Simulation summary

We ran HSE06 on Cs3KNiO4 (Cm) and found that its calculated band gap is 1.54 eV.

When L21 TaNi2Al (110) (6.3 Å film) is calculated with r2SCAN, the calculated band gap is 0.00 eV. Experiment gives bulk TaNi2Al (Heusler, Fm-3m) a band gap of 0 eV (a metal, no gap).